According to r2SCAN, C4Ta3V [Pm-3m] has a magnetic moment of 0.00 μB per atom. At the r2SCAN level, Au14CsY6 [P4/mmm] shows a surface energy of the lowest termination of the easiest face of 0.08 J/m² and a work function of the lowest termination of the easiest face of 1.42 eV. According to r2SCAN, Ge2S3Sc5 [Cmmm] has a volume of 18.3 Å³ per atom. According to r2SCAN, a (10-1) slab of GaInK2S3Se [C2/c] (remark: perhaps lowered by a distortion) has a surface energy of 0.39 J/m². According to r2SCAN, the (211) surface of V2Re [I4/mmm] has a work function of 4.05 eV. At the r2SCAN level, Al7BeO48Ta16 [Cmmm] shows a magnetic moment of 0.01 μB per atom. According to r2SCAN+rVV10, the (201) surface of Se4N4 [C2/c] has a surface energy of 0.21 J/m². According to r2SCAN, a (11-2) slab of O13Si3SrY4 [P21/m] has a surface energy of 1.35 J/m². According to r2SCAN, C3LaLuN6 [R3c] has a formation energy of -0.90 eV per atom. According to r2SCAN+rVV10, Be5Cd2Mg3Te10 [P1] has a magnetic moment of 0.00 μB per atom. At the r2SCAN level, a dilute O solute in B1 hafnium nitride shows a heat of solution of O on N's site of -4.20 eV, a heat of solution of O on N's site at saturation of 1.24 eV and a change of volume by one atom of O on N's site of 0.7 Å³. According to r2SCAN+rVV10, Cs2Pd3Te4 [Fmmm] has a volume of 32.7 Å³ per atom. According to r2SCAN+rVV10, a (100) slab of Au3TaTe4 [P-43m] (remark: may be polar) has a surface energy of 0.53 J/m². According to HSE06, CuInS2 (copper indium sulfide) [Cm] has a calculated band gap of 0.84 eV. Measurements on CuInS2 (I-42d) find a band gap of 1.55 eV (bulk). At the r2SCAN level, PdAg3 [Pmm2] shows a density of 10.74 g/cm³, an energy above competing phases of 22 meV/atom, a cohesive energy of 3.23 eV/atom and a states at Fermi level of 0.27 per eV per atom. According to r2SCAN, a (310) slab of Ge4TaTc24 [I-43m] has a surface energy of 2.46 J/m². At the r2SCAN level, O8P2RbTa [P-3] shows a volume of 15.8 Å³ per atom. At the r2SCAN+rVV10 level, La2Se2S [Pnma] shows a formation energy of -2.41 eV per atom. According to r2SCAN, C2NTaZr2 [P-3m1] has a magnetic moment of 0.00 μB per atom. At the r2SCAN level, a (0001) slab of Cr5Mn2O12Sb [P-3m1] (remark: may be polar) shows a surface energy of 0.68 J/m². At the r2SCAN level, C24CuTi28 [R-3] (no spin) shows a calculated band gap of 0.00 eV. According to r2SCAN, N7Sn8Ti13 [R3m] has a volume of 15.0 Å³ per atom. At the r2SCAN+rVV10 level, a (010) slab of BaBi2Pd2 [P21/m] shows a work function of 3.82 eV. At the r2SCAN+rVV10 level, Cu3TaTe4 [P-43m] shows a volume of 25.7 Å³ per atom. At the r2SCAN+rVV10 level, As6GdS35Sb17Te [P1] shows a calculated band gap of 1.38 eV. At the HSE06 level, As2CsSe3 [Pnma] shows a calculated band gap of 2.08 eV. According to r2SCAN, a neutral vacancy on the Mg sublattice (VMg) in CaMgO6Pb2 [R3] (Mg-rich) has a formation energy of 8.85 eV. At the r2SCAN level, KNH2 (potassium amide) [P21/m] shows a calculated band gap of 2.73 eV. According to r2SCAN+rVV10, a (11-20) slab of CaMgSSe [R3m] has a surface energy of 1.00 J/m². At the PBEsol level, β-potassium sulfate shows a density of 2.69 g/cm³ and an energy above competing phases of -177 meV/atom. As measured, K2SO4 (Pnma) has a density of 2.66 g/cm³ (arcanite). At the r2SCAN level, BCaHN2Sr [Pnma] shows a shear modulus of 26 GPa and a Young's modulus of 68 GPa. At the r2SCAN level, Al5Co10Ga4Mn [I4/m] shows a formation energy of -0.36 eV per atom.